1. SbSe (space group P-3m1), (0001) surface: r²SCAN+D4 vacuum work function 4.84 eV
2. monoclinic ZnGeSb₂(010) slab (space group P2₁/c): r²SCAN+rVV10 vacuum work function 4.69 eV
3. orthorhombic NaCdBi(201) slab (space group Pnma): r2SCAN vacuum work function 3.49 eV
4. monoclinic Cr₂FeP₃(112) slab (space group P2₁/c): r2SCAN vacuum work function 5.10 eV
5. monoclinic Ca₅P₃(130) slab (space group C2/m): r²SCAN+rVV10 vacuum work function 2.80 eV
6. tetragonal pentatungsten trisilicide(100) slab (space group I4/mcm): r2SCAN vacuum work function 4.30 eV
7. MnCoAl2 (space group I4/mmm), (101) surface: r2SCAN vacuum work function 3.83 eV
8. hexagonal zirconium mononitride(101̄0) slab (space group P6₃/mmc): r2SCAN vacuum work function 3.56 eV; vs experimental value: ZrN (Fm-3m): work function = 3.9 eV
9. trigonal ScW₂Re₂C₄(0001) slab (space group P3̄m1): r2SCAN vacuum work function 3.25 eV
10. orthorhombic WRuSi(112) slab (space group Pnma): r2SCAN vacuum work function 4.72 eV
11. hexagonal Fe₃Ga₂Ge(202̄1) slab (space group P6/mmm): r2SCAN vacuum work function 4.49 eV
12. BaCaSi (space group P-62m), (10-10) surface: r2SCAN vacuum work function 1.93 eV
13. ScAgSn (space group F-43m), (110) surface: r2SCAN vacuum work function 4.13 eV
14. hexagonal AlTiMo₃N₆(101̄2) slab (space group P6₃22): PBEsol vacuum work function 4.14 eV
15. HgGeSb2 (space group I-42d), (101) surface: r²SCAN+rVV10 vacuum work function 4.48 eV
16. orthorhombic ordered Sn₀.₈Ge₀.₂(112) slab (space group Imma): r2SCAN vacuum work function 4.53 eV